stibnite Sb2S3, Bi atom occupying a Sb lattice site, Wyckoff position 4c, coordinated by 6 S at an average distance of 2.84 Å | HSE (remark: this charge state isn't settled) | nearest-neighbour Bi–S distance, charge state +2 2.63 Å | bismuth displacement from the lattice site in the +2 charge state 0.51 Å | nearest-neighbour Bi–S distance, charge state 0 2.63 Å | bismuth displacement from the lattice site in the 0 charge state 0.13 Å | nearest-neighbour Bi–S distance, charge state -2 2.63 Å | bismuth displacement from the lattice site in the -2 charge state 0.22 Å